HSE06 ΔSCF on r2SCAN geometries predicts that a Te_Si-Cl_i pair in silicon (charge +1, atom: Te with 6 Si at 2.54 to 3.04 Å and 1 Cl at 2.73 Å, part of the defect) (remark: such values missed their lab check, which had only other elements; one k-point can split like atoms by about 0.3 eV) has a core-level Te 3d binding-energy shift (relative to Te on Si's site at charge +2) of -1.39 eV.